First-principles data

At the r²SCAN level, LaMg2Ni9 (R-3m, rhombohedral) shows a net moment of 0.27 μB/atom.
At the r²SCAN level, BaCa3Zn3 (R-3m, rhombohedral) shows a net moment of 0.04 μB/atom.
According to r²SCAN, Ba8Mn3N8 (C2/m) has a net moment of 0.02 μB/atom.
At the r2SCAN+rVV10 level, Cs2IrCl2F4 (I4/mmm, tetragonal) shows a net moment of 0.11 μB/atom.
At the r²SCAN level, Ac6ReO12 (R-3, rhombohedral) shows a net moment of 0.05 μB/atom.
At the r²SCAN level, Co2Ni4Pd3 (C2/m, monoclinic) shows a net moment of 0.88 μB/atom.
At the r²SCAN level, Mn3FeP4 (Pm, monoclinic) shows a net moment of 0.00 μB/atom.
At the r²SCAN level, VMnNiIr (Pmmm, orthorhombic) shows a net moment of 0.60 μB/atom.
According to r²SCAN, Ni4Rh3 (C2/m) has a net moment of 0.88 μB/atom.
At the r2SCAN+U level, SrCu2F6 (C2/m, monoclinic) shows a net moment of 0.00 μB/atom.
According to r2SCAN+U, MgCrO3 (P-1, triclinic) has a net moment of 0.40 μB/atom.
At the r²SCAN level, Sr7Re4O19 (C2/m, monoclinic) shows a net moment of 0.00 μB/atom.
According to r²SCAN, LaCoRh2Ga4 (R-3m, rhombohedral) has a net moment of 0.00 μB/atom.
According to r2SCAN+U+rVV10, CsK2FeCl5 (I4/mcm, tetragonal) has a net moment of 0.00 μB/atom.
At the r²SCAN level, La5Y7 (C2/m) shows a net moment of 0.00 μB/atom.
At the r²SCAN level, MnPt6Zn5 (Cmmm, orthorhombic) shows a net moment of 0.00 μB/atom.
At the r²SCAN level, MnCu2Au6 (C2/m, monoclinic) shows a net moment of 0.00 μB/atom.
At the r2SCAN+U level, Sr2Fe2O5 (Fmmm, orthorhombic) shows a net moment of 0.00 μB/atom.
At the r2SCAN+rVV10 level, Rb3K2BaBr6 (C2/m, monoclinic) shows a net moment of 0.00 μB/atom.
According to r²SCAN, Sc2MgZr4 (Cmmm, orthorhombic) has a net moment of 0.11 μB/atom.
At the r2SCAN+rVV10 level, Rb2PuCl5 (Pnma) shows a net moment of 0.62 μB/atom.
According to r²SCAN, V4MnRu5 (P4/mmm, tetragonal) has a net moment of 0.61 μB/atom.
According to r2SCAN+U, Ba3Cu2O4F2 (I4/mmm) has a net moment of 0.00 μB/atom.
According to r²SCAN, NpRuSbH2 (Cmcm) has a net moment of 0.85 μB/atom.
At the r2SCAN+U level, Cs3Na2NpCl9 (P-3m1, trigonal) shows a net moment of 0.20 μB/atom.
According to r²SCAN, Ti4Ru3Pd (Pmmm, orthorhombic) has a net moment of 0.00 μB/atom.
According to r²SCAN, V2Pd9In (P4/mmm) has a net moment of 0.00 μB/atom.
According to r²SCAN, YbNi3Ga2 (P6/mmm, hexagonal) has a net moment of 0.04 μB/atom.
According to r²SCAN, Ti2MnCoRh2Al2 (P-4m2, tetragonal) has a net moment of 0.20 μB/atom.
At the r²SCAN level, EuZrS3 (Pnma, orthorhombic) shows a net moment of 0.00 μB/atom.
At the r²SCAN level, UNiPN (P4/nmm) shows a net moment of 0.00 μB/atom.
According to r²SCAN, Sc6CoRu5 (Immm, orthorhombic) has a net moment of 0.00 μB/atom.